We ran r2SCAN meta-GGA on monoclinic ordered CsAcSe0.5S1.5 (Pm) (+0.8% axial strain in the [100] direction) and found that its longest center-to-vertex distance in the Ac coordination polyhedron is 3.146 angstrom and its mean ε_trans is -0.218 %.